Simulation summary

| crystal | symmetry | system | method | remark | result |
|---|---|---|---|---|---|
| Pt5PdCu4 | P4/mmm | (101) surface, 10.8 Å film | DFT (PBEsol) | doubtful | density of states within about 0.2 eV of the Fermi energy 1.171 states/eV per atom |
| ScCu5Ga7 | Cm | Zn substituting for Ga (next to 4 Cu, 9 Ga and 1 Sc), 1 in 14 | SG4 | - | density of states within about 0.4 eV of the Fermi energy 0.261 states/eV per atom |
| monoclinic Ti2V3Si4 | P21/c | - | DFT (PBEsol) | - | heat of formation -0.8 eV/atom |
| rhombohedral Mg3Zn4S2Se5 | R3m | neutral missing zinc atom (VZn) (site 3 of 4), 42 atoms per supercell | DFT-LDA | doubtful | calculated largest Eg near the Fermi energy 1.203 eV |
| Ba4Mg3ZnGe4 | Imm2 | - | HSEsol | doubtful: it includes the strain energy of another functional's geometry | E_mix (ref. BaZnGe and BaMgGe, both P63/mmc) 10.38 meV atom⁻¹ |
| InGaSeTe | - | sheet | HISS | doubtful | EA 4.2 eV |
| monoclinic Sc4Ni3Sn | C2/m | - | MACE-MPA-0 (machine-learned potential) | - | atomic volume 18 Å^3/atom |
| MgCd2Y4Ag | I4mm | - | DFT (PBEsol) | - | density of states within about 0.4 eV of the Fermi energy 0.950 states/eV per atom; E_mix (ref. Mg3Y4Ag and Cd3Y4Ag, both P4/mmm) 0.049 meV atom⁻¹ |